Calculated properties

formula  symmetry  method  shortest Pd–Ge bond length [Å]  minimum Ge–Ge interatomic distance [Å]
Pd$_{2}$Ge$_{3}$  Pnma  DFT (r2SCAN)  2.51  2.52